HfFe6Zn6 (Immm) / r²SCAN / Hf-site μ_spin magnitude (incl. SOC) 0.49 μB / total spin mag. moment incl. SO coupling 13.11 μB per formula unit
La2NiPt4Si3 (P-4m2) / r²SCAN / Ni-site μ_spin magnitude (incl. SOC) 0.40 μB / total spin mag. moment incl. SO coupling 0.56 μB per formula unit